r2SCAN run on Al4Si3 [P4/mmm] finished: density = 2.78 g/cm³, energy above competing phases = 319 meV/atom, cohesive energy = 3.73 eV/atom, states at Fermi level = 0.41 per eV per atom
r2SCAN+rVV10 run on CuS [R3̄m] finished: density = 4.79 g/cm³, cohesive energy = 3.89 eV/atom, states at Fermi level = 0.565 per eV per atom; vs lab value: CuS (P63/mmc): cohesive energy = 668 kJ/mol (heats of formation); CuS (covellite, P63/mmc): density = 4.7 g/cm³ (specific gravity of mineral)
r2SCAN+rVV10 run on Ti2Ni4P3 [Pm] finished: density = 6.57 g/cm³, energy above competing phases = 4 meV/atom, cohesive energy = 5.40 eV/atom, states at Fermi level = 0.51 per eV per atom
r2SCAN+rVV10 run on Bi2NiS5 [P2/m] finished: density = 5.96 g/cm³, energy above competing phases = 111 meV/atom, cohesive energy = 3.52 eV/atom, states at Fermi level = 0.09 per eV per atom
r2SCAN+rVV10 run on Ga₃InS₆ [Pc] finished: density = 3.82 g/cm³, energy above competing phases = 20 meV/atom, cohesive energy = 3.81 eV/atom
r2SCAN+U+rVV10 run on Nb₂FeO₇ [P1̄] finished: density = 5.11 g/cm³, energy above competing phases = 102 meV/atom
r2SCAN+D4 run on V2OS2 [I4/mmm] finished: density = 3.67 g/cm³, energy above competing phases = 165 meV/atom, states at Fermi level = 0.48 per eV per atom
optB86b-vdW run on GeMo2Te5 [R3m] finished: density = 7.04 g/cm³, energy above competing phases = 70 meV/atom
r2SCAN run on Hf₄LiAs₃ [P3̄1m] finished: density = 10.99 g/cm³, energy above competing phases = 177 meV/atom, cohesive energy = 5.26 eV/atom, states at Fermi level = 0.65 per eV per atom
r2SCAN+rVV10 run on SbAsSe4 [P1] finished: density = 5.43 g/cm³, energy above competing phases = 34 meV/atom, cohesive energy = 2.92 eV/atom
r2SCAN+rVV10 run on GaC3N5 [Pm] finished: density = 2.31 g/cm³, energy above competing phases = 141 meV/atom, cohesive energy = 5.61 eV/atom, states at Fermi level = 0.04 per eV per atom
r2SCAN run on Ga₃Co₂ [I4/mmm] finished: density = 7.90 g/cm³, energy above competing phases = 70 meV/atom, cohesive energy = 3.72 eV/atom, states at Fermi level = 0.41 per eV per atom